Task: estimate the r2SCAN0 result for Lu₅Sn₃ (#193).
Answer: formation energy per atom -0.80 eV/atom